Calculations on Si-N hydrolysis in Si(OSiH3)(NH2)2-NHSiH3 (SiON cluster model, aqueous, H3PO4-assisted) (3 additional explicit H₂O, etchant at 1 mol L⁻¹, associative reaction path) with ωB97M-V/SMD//B3LYP-D4 (remark: this method missed its lab check) yield a Gibbs free energy change from the separated reactants to the fourth intermediate (an adduct) at 25 °C of -44.7 kJ mol⁻¹, a G_rel of the 5th TS (Si-O bond scission, T = 25 °C, referenced to separated reactants) of -21.0 kJ mol⁻¹, a relative free energy ΔG of the adduct IM5 at 25 °C (separated reactants taken as zero) of -44.1 kJ mol⁻¹, a Gibbs energy of the sixth transition state relative to the separated reactants (2 H transfers, 25 °C) of 1.2 kJ/mol, a relative Gibbs energy of adduct IM6 at 25 °C (separated reactants = 0) of -6.0 kJ mol⁻¹ and a Gibbs energy of the seventh transition state relative to the separated reactants (H transfer, 25 °C) of -3.7 kJ/mol.
Calculations on acid hydrolysis of the Si–N bond in the silicon nitride cluster model Si(NH2)3-NHSi(NH2)3 by H3O⁺ in aqueous solution (3 additional explicit H₂O, etchant at 1 mol L⁻¹, associative reaction path) with PBE0-D3(BJ)/SMD//B3LYP-D4 (remark: this method missed its lab check) yield a Gibbs free energy change from the separated reactants to the fourth intermediate (an adduct) at 25 °C of -40.4 kJ mol⁻¹, a relative free energy ΔG of the adduct IM5 at 25 °C (separated reactants taken as zero) of -71.6 kJ mol⁻¹, a G_rel of the 6th TS (Si–N bond scission, T = 25 °C, zero at separated reactants) of -44.0 kJ mol⁻¹ and a Gibbs free energy of the product complex relative to the separated reactants at 25 °C of -135.2 kJ mol⁻¹.
Calculations on hydrolysis of the Si–N bond in the silicon nitride cluster model Si(NH2)2F-NHSiH3 by water in aqueous solution (in neat water with 4 additional explicit waters, associative route) with LC-ωPBE-D3(BJ)/SMD//B3LYP-D4 (remark: this method missed its lab check) yield a Gibbs free energy change from the separated reactants to the fourth intermediate (an adduct) at 25 °C of 26.1 kJ mol⁻¹, a relative free energy ΔG of the adduct IM5 at 25 °C (separated reactants taken as zero) of 10.9 kJ mol⁻¹, a G_rel of the 6th TS (Si–N bond scission, T = 25 °C, zero at separated reactants) of 25.2 kJ mol⁻¹ and a Gibbs free energy of the product complex relative to the separated reactants at 25 °C of -66.3 kJ mol⁻¹.